Calculated properties

Crystal, Symmetry, System, Functional, Computed band gap Eg [eV]
monoclinic LaYTa₂O₈, P2, [010]–[001] shear strain: +1.2%, HSE06 hybrid DFT, 5.60
orthorhombic SeO₂, P2₁2₁2₁, at 3 GPa, LAK, 4.07
orthorhombic InSbO₄, Cmcm, -, mBEEF, 1.41
tetragonal AgAuZnSiS₄, I4̄, -, DFT-LDA, 0.59